Calculated properties

MS2 run on D03-ordered AlFe3 (remark: in its own antiferromagnetic order) finished: net magnetic moment μ = 0.00 μB per atom; vs experiment: saturation moment per atom = 1.3 μB
PBE+D3 run on alpha-Fe2O3 (R-3c, rhombohedral) (remark: in its own antiferromagnetic order) finished: net magnetic moment μ = 0.00 μB per atom; vs experiment: saturation moment per atom = 0.002 μB (α (hematite), in a saturating field, along perpendicular to [111], weak ferromagnetic moment of canted antiferromagnet)
DFT (r2SCAN) run on B1 SrO finished: elastic modulus C11 = 183 GPa, elastic modulus C33 = 183 GPa; vs experiment: C11 = 175.47 GPa (rock salt, 298 K)
r2SCAN+D3 run on cubic Laves phase Al2Ce finished: spin contribution to the Ce magnetic moment = 0.91 μ_B; vs experiment: ordered moment = 0.89 μB (for Ce, maximum value in modulated-moment structure)